Simulation summary

fcc Ag; LDA; DOS near E$_{F}$ (about ±0.4 eV) 0.262 states/eV per atom; free-carrier plasma energy averaged over all directions 9.224 eV; direction-averaged ρλ 8.307 10⁻¹⁶ Ω m² [experiment: plasma energy 9.1 eV (Drude, interband term separate)]
In$_{6}$P$_{5}$As (Cm); rSCAN (remark: doubtful: it includes the strain energy of another functional's geometry); formation energy per atom -0.4 eV/atom
NbWS$_{2}$Se$_{2}$ (Pm), 1 + 1 superlattice; PBE+D3(BJ); DOS near E$_{F}$ (about ±0.4 eV) 0.367 states/eV per atom
CuAl$_{2}$S$_{4}$, atomically thin sheet; PBE+D3(BJ); formation energy per atom -0.8 eV/atom
BiSbTe$_{3}$, atomically thin sheet; r2SCAN+D4 (remark: doubtful); ionization energy 5.2 eV
HgPbMg2Se4 (P3m1), 1 + 1 superlattice; PBE; calculated band gap E$_{g}$ 0.9 eV
SrNaInHg (P4/nmm), 1 + 1 superlattice; r2SCAN; formation energy per atom -0.4 eV/atom
ordered ZnS$_{0.5}$Se$_{0.5}$ (P3m1); PBE+D3; average electron effective mass 0.14 m_e
SnZnTe2, sheet, two layers, turned 180°, Te over Te; r2SCAN+D3(BJ) (remark: doubtful); ionization energy 5.9 eV
PdNiSi$_{2}$ (Pmmn); optB88-vdW; cell volume per atom 14 A^3/atom
ordered Si$_{0.5}$Ge$_{0.5}$O$_{2}$ (Cmmm), 1 + 1 superlattice; rigid-ion Morse (force field); cell volume per atom 9 A^3/atom
TaSTe, atomically thin sheet, two layers, parallel, S over Ta; PBEsol (remark: doubtful); work function Φ 4.3 eV